Calculations on AlCu<sub>2</sub>Ti [P2/m] with LDA yield a density of states within about 0.2 eV of the Fermi level of 0.901 states/eV per atom and a mean Fermi velocity of 2.986 10⁵ m/s.

Calculations on GaWCN [P3m1] with GGA-PBEsol yield a density of states within about 0.2 eV of the Fermi level of 0.239 states/eV per atom, a mean Fermi velocity of 4.521 10⁵ m/s, a shear modulus (Hill average) of 66.47 GPa, a Young's modulus (Hill average) of 180.5 GPa, an elastic constant C11 of 327.7 GPa and an elastic constant C12 of 142.6 GPa.